crystal & symmetry & case & theory & remark & result \\
\hline
lead cadmium tin selenide (Pb$_4$Cd$_3$SnSe$_8$) & Pm & neutral Cd vacancy (site 1 of 3), periodic cell with 32 atoms & r²SCAN+rVV10 & - & computed widest gap near the Fermi level 0.275 eV; computed gap between filled and empty levels 0.275 eV \\
Cu$_3$NbS$_2$Te$_2$ & Cmm2 & - & r²SCANh & - & computed widest gap near the Fermi level 1.737 eV; computed gap between filled and empty levels 1.737 eV \\
CdHg$_5$STe$_5$ & Cm & neutral Te-on-Hg antisite defect (site 5 of 5), periodic cell with 36 atoms & HISS & doubtful & computed widest gap near the Fermi level 0.528 eV; computed gap between filled and empty levels 0.528 eV \\
rubidium lithium indium fluoride (Rb$_2$LiInF$_6$) & Fm-3m & neutral Rb vacancy, periodic cell with 40 atoms & TASK & - & computed widest gap near the Fermi level 8.301 eV; computed gap between filled and empty levels 0.000 eV \\
NaIn2GaI4 & P2/m & - & mBEEF & - & computed widest gap near the Fermi level 1.578 eV; computed gap between filled and empty levels 1.578 eV \\
Cd$_4$Zn$_2$STe$_5$ & Cm & Se-on-Te substitution (site 1 of 5), substituted fraction x = 1/15 & CAM-B3LYP & - & computed widest gap near the Fermi level 3.869 eV; computed gap between filled and empty levels 3.869 eV \\
AlBN2 & P-4m2 & neutral B vacancy, 32-atom cell & r²SCAN0 & doubtful: a hybrid seldom loses a moment, so this one has probably kept a false state from its start & computed widest gap near the Fermi level 2.235 eV; computed gap between filled and empty levels 0.000 eV; net spin moment of the cell 0.000 μB; largest spin moment on one atom 0.000 μB \\
ordered Hf$_{0.75}$Zr$_{0.25}$O$_2$ & Amm2 & neutral O vacancy (site 5 of 6), periodic cell with 24 atoms & evGW0@r²SCAN & doubtful & computed widest gap near the Fermi level 2.928 eV \\